orthorhombic RbBa2TaO5(1 0 0) surface (Immm, #71), 4.0 Å thick layer
functional: HSE03
calculated smallest valence-to-conduction band gap at the same k-point: 3.106 eV